DFT results

Formula  System  Functional  Remark  Result
amorphous In-Ga oxide (In:Ga = 2:1)  O atom (bonded to 4 In at 2.12 to 2.27 Å), defect-free, quenched sample 2  HSE06 on r2SCAN geometries  such values missed their lab check; a learned potential made the glass  quadrupole coupling C_Q of ¹⁷O 2.76 MHz
polar orthorhombic (Pca21) HfO2 with Gd on 3.12% of the cation sites and Nb on 3.12% of the cation sites  stress-free, one quasi-random Hf30GdNbO64 cell, uniform polarization reversal with the polar and spacer layers swapping roles  DFT (PBEsol)  not checked against measurements; another path to the same state is lower  switching barrier 83.2 meV per formula unit
Si30B8O72 glass (a borosilicate with cation ratio B:Si = 4:15)  reaction B-O + H2O → B-OH + H-O of one molecule with one B-O bond, at one 1.37 Å bond picked for a low product, with the attacked B bonded to 3 O, and the leaving O to 2 B at an angle of 130° to the bond, with the molecule beside it, before it reacts  r2SCAN+rVV10  the glass is a bond-switching model  distance from the attacked B to the leaving O 1.41 Å; distance from the attacked B to the molecule's O 1.72 Å; distance from the molecule's O to the transferred H 0.97 Å; distance from the leaving O to the transferred H 2.75 Å
Rh(CH2CHCH2)3 on Rh(211)  -  rev-vdW-DF2  this method missed its lab check; some starts fell apart, so it may be short-lived  adsorption energy (negative if bound) -4.30 eV; formation energy (against Rh(s), CH4(g) and H2(g)) 6.14 eV